Computed values

Q: What does r²SCAN give for InBi2YO6 (space group P21/c, #14)?
A: The valence-band separation Ev1 − Ev2 is 0.00 eV.

Task: estimate the r2SCAN+rVV10 result for C14H13Cl2NO3 (space group P-1, #2).
Answer: valence-band separation Ev1 − Ev2 0.16 eV

Task: estimate the r²SCAN result for PdInGa2 (space group Cmcm).
Answer: number of 4d electrons per palladium atom in filled states 9.2, occupied Pd 4d band center relative to the Fermi level -4.01 eV, number of 5s electrons per indium atom in filled states 1.1, occupied In 5s band center relative to the Fermi level -5.20 eV, number of 5p electrons per indium atom in filled states 1.7 and occupied In 5p band center relative to the Fermi level -4.37 eV

Q: What does r²SCAN give for AlMg2Ge (space group P21/m, #11)?
A: The number of 3p electrons per aluminum atom in filled states is 2.6, the occupied Al 3p band center relative to the Fermi level is -3.58 eV, the number of 4s electrons per germanium atom in filled states is 1.6, the occupied Ge 4s band center relative to the Fermi level is -8.76 eV, the number of 4p electrons per germanium atom in filled states is 3.9 and the occupied Ge 4p band center relative to the Fermi level is -3.09 eV.

Q: What does r2SCAN+rVV10 give for C32H34Cl4O6W2 (space group P-1, #2)?
A: The effective electron mass in the a direction is 8.2 mₑ.

Q: What does r2SCAN+rVV10 give for LaBr3 (space group Cmcm)?
A: The c-axis hole mass mh,c is 0.42 mₑ, the a-axis hole effective mass is 1.7 mₑ and the hole effective mass along b is 2.8 mₑ.

Task: estimate the r2SCAN+U result for CoMnCrO4 (space group P4122).
Answer: electron effective mass for density of states calculations 1.6 mₑ, effective DOS Nc (T = 300 K) 5.2e+19 cm^-3, energy of the next same-spin conduction band above the lowest conduction band 0.05 eV, hole mass 5.8 mₑ, effective hole mass for density of states calculations 4.2 mₑ and valence band effective density of states Nv at 300 K 2.1e+20 cm^-3

Task: estimate the r²SCAN result for PdIr5Zr6 (space group P2/m, #10).
Answer: real part of the relative permittivity at 633 nm -5.5 and imaginary permittivity ε″ at 633 nm 14

Task: estimate the r2SCAN+U+rVV10 result for Cu2KRb2Cl7 (space group I4/mmm, #139).
Answer: number of 4p electrons per rubidium atom in filled states 6.0, occupied Rb 4p band center relative to the Fermi level -9.49 eV, number of 3p electrons per potassium atom in filled states 6.0, occupied K 3p band center relative to the Fermi level -12.10 eV, number of 3d electrons per copper atom in filled states 9.4 and occupied Cu 3d band center relative to the Fermi level -3.52 eV

Q: What does r²SCAN give for SnNi4Ca2Si (space group P-3m1, #164)?
A: The average net Bader charge per Ca atom is 1.40 e, the average net Bader charge per Ni atom is -0.58 e, the average net Bader charge per Sn atom is -0.14 e and the average net Bader charge per Si atom is -0.34 e.

Q: What does r²SCAN give for Tc2TlLiO8 (space group C2/m, #12)?
A: The valence-band separation Ev1 − Ev2 is 0.53 eV.

Task: estimate the r²SCAN result for Hf4AlN3 (space group P63/mmc, #194).
Answer: hyperbolic bandwidth 0.00 eV and average interband ε₂ between 800 and 2500 nm 44

Task: estimate the r2SCAN+rVV10 shifted to the HSE06 gap result for Ti2MnS6 (space group C2/m, #12).
Answer: computed absorption onset relative to the band gap 0.36 eV, E_onset (direct absorption, α = 10/μm) 1.16 eV, 589 nm absorption coefficient due to k-conserving transitions 34 per μm and photovoltaic efficiency limit of a 0.5 μm film from direct optical transitions 15.4 %

Task: estimate the r²SCAN result for Au2Er7Te2 (space group C2/m, #12).
Answer: nearest-neighbour bond length d(Er–Au) 2.89 Å and nearest-neighbour bond length d(Er–Te) 3.05 Å

Q: What does r2SCAN+rVV10 give for ZnCuRh2Sr4 (space group P-6m2, #187)?
A: The lightness in the CIE L*a*b* color space is 75, the a* is -3, the CIE b* is 3 and the chroma (C*ab) is 5.

Q: What does r²SCAN give for Al2Mg5Sr (space group Immm, #71)?
A: The ε2 at 0.5 eV excluding the intraband (Drude) term is 34, the ε2 at 0.75 eV excluding the intraband (Drude) term is 23, the ε2 at 1 eV excluding the intraband (Drude) term is 18, the ε2 at 1.25 eV excluding the intraband (Drude) term is 27, the ε2 at 1.5 eV excluding the intraband (Drude) term is 45 and the ε2 at 2 eV excluding the intraband (Drude) term is 30.

Task: estimate the r2SCAN shifted to the HSE06 gap result for K2Tl(HF2)F4 (space group P-1).
Answer: E_onset (direct absorption, α = 1/μm) 5.33 eV, computed absorption onset relative to the band gap 0.47 eV, E_onset (direct absorption, α = 10/μm) 5.67 eV, 589 nm absorption coefficient due to k-conserving transitions 0.00 per μm and photovoltaic efficiency limit of a 0.5 μm film from direct optical transitions 0.0 %

Task: estimate the HSE result for Rb2BaCd2Se4 (space group C2/m).
Answer: computed band-gap energy 2.13 eV

Q: What does r2SCAN with spin–orbit coupling give for Se2S (space group P1)?
A: The SOC-induced valence-band spin splitting is 73 meV, the spin splitting of the conduction band is 50 meV and the conduction-band spin-splitting coefficient α is 0.27 eV Å.

Q: What does r²SCAN give for MnW5 (space group Cmmm, #65)?
A: The nearest-neighbour spacing d(W–W) is 2.69 Å and the nearest-neighbour bond length d(W–Mn) is 2.70 Å.

Task: estimate the r²SCAN result for Na3Sc2B3O9 (space group R-3c, #167).
Answer: average net Bader charge per Na atom 0.89 e, average net Bader charge per Sc atom 2.15 e, average net Bader charge per B atom 2.41 e and average net Bader charge per O atom -1.58 e

Q: What does r²SCAN give for IrYSrO6 (space group P-31c, #163)?
A: The absolute value of the spin moment μS at the Ir site (SOC included) is 0.71 Bohr magnetons and the total spin mag. moment incl. SO coupling is 1.84 μB per formula unit.

Q: What does r²SCAN give for ScTaRu (space group I4/mmm)?
A: The intraband plasma frequency is 2.84 eV, the vF,rms is 2.82 ×10⁵ m/s, the ρ0λ product is 21.0 ×10⁻¹⁶ Ω m², the ħω_p,min is 1.59 eV, the ωp,max is 3.29 eV and the ρλ along the most favorable axis is 16.3 ×10⁻¹⁶ Ω m².

Task: estimate the r2SCAN+rVV10 result for the Mössbauer hyperfine parameters of 121Sb in Ba5Sb3 (space group P63/mcm, #193).
Answer: Sb IS vs. InSb 1.06 mm/s, Sb Mössbauer quadrupole coupling constant e²qQ -3.07 mm/s, Vzz at the Sb nucleus 7.00 ×10²¹ V/m² and quadrupole asymmetry parameter for antimony 0.39

Q: What does r2SCAN+U give for strontium cobaltite (space group P63/mmc, #194)?
A: The Vzz at the Sr nucleus is 6.81 ×10²¹ V/m², the quadrupole asymmetry parameter for strontium is 0.16, the Sr quadrupolar coupling constant CQ (absolute value) is 50.2 MHz, the highest ν_NQR(Sr) is 8.35 MHz, the Vzz at the Co nucleus is -13.0 ×10²¹ V/m² and the quadrupole asymmetry parameter for cobalt is 0.83.

Task: estimate the r2SCAN+rVV10 result for PtSr2Br (space group P21/m, #11).
Answer: N(EF) 0.38 per eV per atom

Task: estimate the r²SCAN result for AgTlLi2Cl6 (space group R3, #146).
Answer: electron effective mass for density of states calculations 0.67 mₑ, effective DOS Nc (T = 300 K) 1.4e+19 cm^-3, energy separation between the two lowest conduction bands 3.80 eV, hole mass 5.1 mₑ, effective hole mass for density of states calculations 6.8 mₑ and valence band effective density of states Nv at 300 K 4.4e+20 cm^-3

Q: What does r²SCAN give for Al4CuY3 (space group Pmmn, #59)?
A: The reflectance at 450 nm is 49 %, the reflectance at 550 nm is 53 %, the reflectance at 633 nm is 55 % and the reflectance at 650 nm is 56 %.

Task: estimate the r2SCAN+rVV10 result for C3H9NO3S (space group P212121, #19).
Answer: c-axis electron effective mass 1.4 mₑ, effective electron mass in the a direction 1.7 mₑ and conduction-band effective mass along b 6.6 mₑ

Task: estimate the r²SCAN result for ZnCuAs2O7 (space group P21/c, #14).
Answer: normalized volume derivative of the magnetic moment, (V/M)(dM/dV) 0.09 and hydrostatic bulk modulus 95.1 GPa

Q: What does r²SCAN give for NpAgO4 (space group P21/c, #14)?
A: The energy separation between the two lowest conduction bands is 0.00 eV, the hole mass is 3.0 mₑ, the effective hole mass for density of states calculations is 6.6 mₑ, the valence band effective density of states Nv at 300 K is 4.2e+20 cm^-3 and the valence-band separation Ev1 − Ev2 is 0.13 eV.

Task: estimate the r2SCAN+rVV10 result for Tl2KCs3H6 (space group P-3m1, #164).
Answer: Vzz at the K nucleus -0.34 ×10²¹ V/m², quadrupole asymmetry parameter for potassium 0.00, K quadrupolar coupling constant CQ (absolute value) 0.501 MHz, highest ν_NQR(K) 0.250 MHz, Vzz at the Tl nucleus -29.4 ×10²¹ V/m² and quadrupole asymmetry parameter for thallium 0.00